{"formula": "amorphous Hf76Al19Nb5 oxide", "xc": "r2SCAN+rVV10", "remark": "a learned potential made the glass", "density [g/cm³]": 8.270, "Young's modulus [GPa]": 143.005, "mean coordination of the cations": 6.050, "mean bond length [Å]": 2.057, "formation energy [eV/atom]": -3.588}
{"formula": "amorphous arsenic-tellurium (47 at.% As and 53 at.% Te)", "xc": "r2SCAN+rVV10", "remark": "a learned potential made the glass", "harmonic heat capacity (500 K) [J/(g K)]": 0.239, "harmonic heat capacity (600 K) [J/(g K)]": 0.240}
{"formula": "amorphous Al23.3La10.3Nb4.6O61.8", "xc": "r2SCAN+rVV10", "remark": "a learned potential made the glass", "harmonic heat capacity (100 K) [J/(g K)]": 0.193, "harmonic heat capacity (150 K) [J/(g K)]": 0.300, "harmonic heat capacity (200 K) [J/(g K)]": 0.387, "harmonic heat capacity (250 K) [J/(g K)]": 0.455, "harmonic heat capacity (300 K) [J/(g K)]": 0.508, "harmonic heat capacity (400 K) [J/(g K)]": 0.578}
{"formula": "amorphous Sn20.8Al8.2In6.8O64.2", "xc": "r2SCAN+rVV10", "remark": "a learned potential made the glass", "Cahill-Pohl minimum thermal conductivity at 300 K [W/(m K)]": 1.0, "Cahill-Pohl minimum thermal conductivity at high temperature [W/(m K)]": 1.2, "longitudinal speed of sound [km/s]": 5.66, "transverse speed of sound [km/s]": 2.94}